Simulation summary

When La3MnO6 in Cmc21 is calculated with DFT-HSE06, the electronic permittivity is 4.14, the refractive index is 2.03, the birefringence is 0.051, the reflectance below the gap is 0.116 and the electronic polarisability is 19.5 Å³ per formula unit.
When MgSiAsP in I212121 is calculated with DFT-HSE06, the electronic permittivity is 7.96, the refractive index is 2.82, the birefringence is 0.057, the reflectance below the gap is 0.227 and the electronic polarisability is 14.7 Å³ per formula unit.
When Ge2As2Se5 in P-3m1 is calculated with r²SCAN and r²SCAN+rVV10 (remark: has imaginary modes), the electronic permittivity is 36.5, the refractive index is 6.04, the birefringence is 1.880, the reflectance below the gap is 0.513, the electronic polarisability is 44.7 Å³ per formula unit and the highest polar longitudinal frequency is 232 cm-1.
Measurements on ZnCl2 (phase not stated) find a refractive index of 1.681 (at 589 nm). We ran r²SCAN and r²SCAN+rVV10 on HgI2-type ZnCl2 and found that its electronic permittivity is 3.04, its ionic permittivity is 2.86, its refractive index is 1.74, its birefringence is 0.065, its reflectance below the gap is 0.073 and its electronic polarisability is 6.83 Å³ per formula unit.
When Te2SO7 in Pmn2_1 is calculated with r²SCAN and r²SCAN+rVV10, the electronic permittivity is 4.10, the ionic permittivity is 14.1, the refractive index is 2.03, the birefringence is 0.074, the reflectance below the gap is 0.115 and the electronic polarisability is 16.6 Å³ per formula unit.
When NiYF5 in C2/c is calculated with r²SCAN+U and HSE06, the electronic permittivity is 2.18, the ionic permittivity is 4.19, the refractive index is 1.48, the birefringence is 0.022, the reflectance below the gap is 0.037 and the electronic polarisability is 6.73 Å³ per formula unit.
We ran DFT-HSE06 on Magnéli phase V6O11 and found that its electronic permittivity is 6.82, its refractive index is 2.61, its birefringence is 0.303, its reflectance below the gap is 0.199 and its electronic polarisability is 27.1 Å³ per formula unit.
We ran DFT-HSE06 on SrAg2C2O6 in P-3 and found that its electronic permittivity is 2.88, its refractive index is 1.70, its birefringence is 0.143, its reflectance below the gap is 0.067 and its electronic polarisability is 14.0 Å³ per formula unit.
When WLa2O6 in P2_12_12_1 is calculated with DFT-r2SCAN, the electronic permittivity is 4.41, the ionic permittivity is 17.4, the refractive index is 2.10, the birefringence is 0.033, the reflectance below the gap is 0.126 and the electronic polarisability is 17.0 Å³ per formula unit.
When Rb3BiO3 in P213 is calculated with DFT-HSE06, the electronic permittivity is 2.96, the refractive index is 1.72, the birefringence is 0.000, the reflectance below the gap is 0.070 and the electronic polarisability is 16.0 Å³ per formula unit.
When Zn2Ge3O8 in P4_332 is calculated with DFT-r2SCAN, the electronic permittivity is 3.69, the ionic permittivity is 5.89, the refractive index is 1.92, the birefringence is 0.000, the reflectance below the gap is 0.099 and the electronic polarisability is 15.6 Å³ per formula unit.
When TaRhBa2O6 in P6_3/mmc is calculated with DFT-r2SCAN, the electronic permittivity is 5.49, the ionic permittivity is 19.2, the refractive index is 2.34, the birefringence is 0.113, the reflectance below the gap is 0.161 and the electronic polarisability is 19.7 Å³ per formula unit.
We ran DFT-HSE06 on Ru2Eu5O12 in C2/m and found that its electronic permittivity is 5.66, its refractive index is 2.38, its birefringence is 0.743, its reflectance below the gap is 0.166 and its electronic polarisability is 38.1 Å³ per formula unit.
When MoSc2Sr3O9 in C2/m is calculated with DFT-r2SCAN (remark: has imaginary modes), the electronic permittivity is 4.79, the refractive index is 2.19, the birefringence is 0.026, the reflectance below the gap is 0.139, the electronic polarisability is 26.0 Å³ per formula unit and the highest polar longitudinal frequency is 805 cm-1.
When Ba5Zn2B4O12F2 in C2/c is calculated with DFT-HSE06, the electronic permittivity is 2.91, the refractive index is 1.70, the birefringence is 0.038, the reflectance below the gap is 0.068 and the electronic polarisability is 33.6 Å³ per formula unit.
When KSmP4O12 in C2/c is calculated with DFT-r2SCAN, the electronic permittivity is 2.59, the refractive index is 1.61, the birefringence is 0.010, the reflectance below the gap is 0.055, the electronic polarisability is 19.9 Å³ per formula unit and the highest polar longitudinal frequency is 1353 cm-1.
When LiNbO3-type SnZnO3 in R3c is calculated with DFT-HSE06, the electronic permittivity is 4.05, the refractive index is 2.01, the birefringence is 0.034, the reflectance below the gap is 0.113 and the electronic polarisability is 6.77 Å³ per formula unit.
When Sr5O13P3 in P6_3/m is calculated with DFT-HSE06, the electronic permittivity is 2.66, the refractive index is 1.63, the birefringence is 0.018, the reflectance below the gap is 0.058 and the electronic polarisability is 25.7 Å³ per formula unit.
We ran DFT-HSE06 on fergusonite NbTbO4 and found that its electronic permittivity is 4.26, its refractive index is 2.06, its birefringence is 0.102, its reflectance below the gap is 0.121 and its electronic polarisability is 9.26 Å³ per formula unit.
When Sc6IrO12 in R-3 is calculated with DFT-HSE06, the electronic permittivity is 5.24, the refractive index is 2.29, the birefringence is 0.061, the reflectance below the gap is 0.154 and the electronic polarisability is 30.0 Å³ per formula unit.
When V2Zn3O8 in Cmce is calculated with DFT-HSE06, the electronic permittivity is 4.23, the refractive index is 2.06, the birefringence is 0.026, the reflectance below the gap is 0.119 and the electronic polarisability is 17.8 Å³ per formula unit.
We ran r²SCAN+U and HSE06 on PrCrO4 in I41/amd (remark: has imaginary modes) and found that its electronic permittivity is 3.91, its refractive index is 1.98, its birefringence is 0.186, its reflectance below the gap is 0.108, its electronic polarisability is 10.3 Å³ per formula unit and its highest polar longitudinal frequency is 963 cm-1.
When NbInBi2O7 in Imma is calculated with DFT-r2SCAN (remark: has imaginary modes), the electronic permittivity is 6.36, the refractive index is 2.52, the birefringence is 0.094, the reflectance below the gap is 0.187, the electronic polarisability is 23.2 Å³ per formula unit and the highest polar longitudinal frequency is 706 cm-1.
When PdLi2P2O7 in Imma is calculated with DFT-r2SCAN, the electronic permittivity is 2.87, the ionic permittivity is 2.01, the refractive index is 1.69, the birefringence is 0.032, the reflectance below the gap is 0.066 and the electronic polarisability is 13.7 Å³ per formula unit.